First-principles data

Task: estimate the PBEsol molecular dynamics result for one impact of a neutral 25 eV O atom on amorphous SiO2 with 1.4 free OH per nm² (incident along the normal, aimed at a point 0.1 Å from the highest Si atom, on a line that passes 1.28 Å from O at the top and 1.96 Å from H 0.1 Å above the top, slab at 0 K) (remark: not checked against measurements; one trajectory, not a mean; a learned potential made the glass).
Answer: count of broken slab bonds among the remaining atoms after relaxation 0.00 and number of new bonds in the slab between the atoms that remain, after relaxing 0.00

Q: What does r2SCAN molecular dynamics give for one impact of a neutral 25 eV He atom on initially adsorbate-free p(2×2) asymmetric-dimer Si(100) slab with F added at an areal density of 13.5 nm⁻² (normal incidence, impact parameter 0.72 Å to F (1.0 Å above the top) and 1.81 Å to Si (0.2 Å below the top), slab at 0 K) (remark: not checked against measurements; one trajectory, not a mean)?
A: The count of broken slab bonds among the remaining atoms after relaxation is 0.00 and the number of new bonds in the slab between the atoms that remain, after relaxing is 0.00.

Q: What does r2SCAN molecular dynamics give for one impact of a neutral 25 eV Kr atom on monolayer of WSe2 (incident along the normal, aimed at a point 0.1 Å from the highest W atom, on a line that passes 1.84 Å from Se at the top and 1.87 Å from Se at the top, slab at 0 K) (remark: not checked against measurements; a longer run might end differently; one trajectory, not a mean)?
A: The residual broken-bond count in the slab is 0.00.

Q: What does r2SCAN molecular dynamics give for one impact of a neutral 35 eV Ar atom on O/Mo(110) (2×1), θ = 0.5 ML, threefold-hollow adsorption (0° incidence (along the normal), aimed 0.1 Å from the top Mo atom, passing an O 1.1 Å above the top at 1.77 Å and another O 1.1 Å above the top at 1.78 Å, slab temperature 0 K) (remark: not checked against measurements; one trajectory, not a mean)?
A: The count of broken slab bonds among the remaining atoms after relaxation is 2 and the number of new bonds in the slab between the atoms that remain, after relaxing is 2.